DFT results

When the cadmium beryllium telluride CdBe2Te3 [Fdd2] is calculated with G0W0 with spin-orbit coupling, the calculated electronic band gap is 2.85 eV.
We ran hybrid DFT (HSE06) on LiBa4CuO4(CO3)2 [I-42m] and found that its calculated electronic band gap is 2.69 eV.
We ran hybrid DFT (HSE06) on CuAu-ordered GaSb0.5As0.5 and found that its calculated electronic band gap is 0.56 eV. Experimentally, GaSb0.5As0.5 (alloy, F-43m) has a band gap of 0.81 eV.
When kesterite Na2ZnSnS4 is calculated with DD-r2SCANH with spin-orbit coupling, the calculated electronic band gap is 3.97 eV. As measured, it has a band gap of 3.1 eV (tetragonal).